DFT results

Task: estimate the PBEsol result for Ga2Al5P4Bi3 in R3m.
Answer: second-order elastic constant C33 119.5 GPa, second-order elastic constant C44 24.79 GPa, Voigt-Reuss-Hill Poisson ratio ν_VRH 0.292, longitudinal acoustic velocity (polycrystalline average) 4.429 km s⁻¹, transverse acoustic velocity vT in polycrystalline form 2.401 km s⁻¹ and θD^el 273.7 K

Task: estimate the PBEsol result for CuHg2ScSe4 in I-4.
Answer: second-order elastic constant C33 70.14 GPa, second-order elastic constant C44 15.20 GPa, Voigt-Reuss-Hill Poisson ratio ν_VRH 0.407, longitudinal acoustic velocity (polycrystalline average) 3.343 km s⁻¹, transverse acoustic velocity vT in polycrystalline form 1.325 km s⁻¹ and θD^el 150.9 K

Q: What does BEEF-vdW give for RbKCaH4 in I4mm?
A: The second-order elastic constant C33 is 34.80 GPa, the second-order elastic constant C44 is 11.99 GPa, the Voigt-Reuss-Hill Poisson ratio ν_VRH is 0.209, the longitudinal acoustic velocity (polycrystalline average) is 4.387 km s⁻¹, the transverse acoustic velocity vT in polycrystalline form is 2.660 km s⁻¹ and the θD^el is 315.9 K.

Q: What does rVV10 give for HfNbPtS6 in P3m1?
A: The second-order elastic constant C33 is 44.09 GPa, the second-order elastic constant C44 is 14.22 GPa and the Voigt-Reuss-Hill Poisson ratio ν_VRH is 0.241.

Q: What does PBEsol give for AgBiF4 in P4/mmm?
A: The second-order elastic constant C33 is 104.0 GPa, the second-order elastic constant C44 is 15.28 GPa, the Voigt-Reuss-Hill Poisson ratio ν_VRH is 0.362, the longitudinal acoustic velocity (polycrystalline average) is 3.946 km s⁻¹, the transverse acoustic velocity vT in polycrystalline form is 1.834 km s⁻¹ and the θD^el is 249.3 K.

Task: estimate the PBEsol result for Nb4VCN4 in P-6m2.
Answer: second-order elastic constant C33 820.4 GPa, second-order elastic constant C44 194.3 GPa, Voigt-Reuss-Hill Poisson ratio ν_VRH 0.244, longitudinal acoustic velocity (polycrystalline average) 8.674 km s⁻¹, transverse acoustic velocity vT in polycrystalline form 5.049 km s⁻¹ and θD^el 765.4 K

Q: What does PBEsol give for ScNi6P4 in P-6m2?
A: The second-order elastic constant C33 is 305.6 GPa, the second-order elastic constant C44 is 72.84 GPa, the Voigt-Reuss-Hill Poisson ratio ν_VRH is 0.335, the longitudinal acoustic velocity (polycrystalline average) is 6.647 km s⁻¹, the transverse acoustic velocity vT in polycrystalline form is 3.312 km s⁻¹ and the θD^el is 488.5 K.

Task: estimate the PBEsol result for Zr5VC6 in P-3m1.
Answer: second-order elastic constant C33 454.4 GPa, second-order elastic constant C44 182.0 GPa, Voigt-Reuss-Hill Poisson ratio ν_VRH 0.218, longitudinal acoustic velocity (polycrystalline average) 8.427 km s⁻¹, transverse acoustic velocity vT in polycrystalline form 5.057 km s⁻¹ and θD^el 726.9 K

Q: What does PBE0 give for CsNaMg2As2 in P4mm?
A: The second-order elastic constant C33 is 25.06 GPa, the second-order elastic constant C44 is 4.97 GPa, the Voigt-Reuss-Hill Poisson ratio ν_VRH is 0.265, the longitudinal acoustic velocity (polycrystalline average) is 3.307 km s⁻¹, the transverse acoustic velocity vT in polycrystalline form is 1.869 km s⁻¹ and the θD^el is 201.0 K.

Task: estimate the PBEsol result for MgScGa2 in P4/mmm.
Answer: second-order elastic constant C33 144.9 GPa, second-order elastic constant C44 63.18 GPa, unscreened plasma energy averaged over polarisation directions 5.366 eV, free-carrier plasma energy in the ab plane 5.296 eV, unscreened plasma frequency along c 5.502 eV and product of resistivity and electron mean free path, averaged over directions 14.41 10⁻¹⁶ Ω m²

Q: What does PBEsol give for ordered Sn0.5Ge0.5Pb2 in P3m1?
A: The second-order elastic constant C33 is 59.22 GPa, the second-order elastic constant C44 is 10.53 GPa, the Voigt-Reuss-Hill Poisson ratio ν_VRH is 0.348, the longitudinal acoustic velocity (polycrystalline average) is 2.568 km s⁻¹, the transverse acoustic velocity vT in polycrystalline form is 1.239 km s⁻¹ and the θD^el is 124.6 K.

Q: What does rev-vdW-DF2 give for NaCuC2 in P4/mmm?
A: The second-order elastic constant C33 is 431.9 GPa, the second-order elastic constant C44 is 2.91 GPa and the Voigt-Reuss-Hill Poisson ratio ν_VRH is 0.291.

Task: estimate the LDA result for MgGeN2 in I-42d.
Answer: second-order elastic constant C33 192.0 GPa, second-order elastic constant C44 140.4 GPa, highest phonon frequency at q = 0 for the cell used in the calculation 768.8 cm⁻¹, Voigt-Reuss-Hill Poisson ratio ν_VRH 0.289, longitudinal acoustic velocity (polycrystalline average) 7.864 km s⁻¹ and transverse acoustic velocity vT in polycrystalline form 4.284 km s⁻¹

Task: estimate the PBEsol result for Mg6Rh2Pd in P-3m1.
Answer: second-order elastic constant C33 158.3 GPa, second-order elastic constant C44 34.57 GPa, Voigt-Reuss-Hill Poisson ratio ν_VRH 0.290, longitudinal acoustic velocity (polycrystalline average) 5.141 km s⁻¹, transverse acoustic velocity vT in polycrystalline form 2.797 km s⁻¹ and θD^el 364.4 K

Q: What does PBEsol give for Cr2ZnB in P63/mmc?
A: The second-order elastic constant C33 is 272.1 GPa, the second-order elastic constant C44 is 119.5 GPa, the Voigt-Reuss-Hill Poisson ratio ν_VRH is 0.250, the longitudinal acoustic velocity (polycrystalline average) is 6.792 km s⁻¹, the transverse acoustic velocity vT in polycrystalline form is 3.922 km s⁻¹ and the θD^el is 580.9 K.

Q: What does PBEsol give for Pb2CaAsBr2Cl in P4/mmm?
A: The second-order elastic constant C33 is 89.76 GPa, the second-order elastic constant C44 is 10.04 GPa, the Voigt-Reuss-Hill Poisson ratio ν_VRH is 0.316, the longitudinal acoustic velocity (polycrystalline average) is 3.286 km s⁻¹, the transverse acoustic velocity vT in polycrystalline form is 1.704 km s⁻¹ and the θD^el is 181.5 K.